[HSE06 hybrid DFT] ZnHfTa2O8 in P-421m, tetragonal: total (electronic + ionic) dielectric constant = 37
[r²SCAN+rVV10] zinc titanium nitride in Cc, monoclinic: bulk modulus B = 172 GPa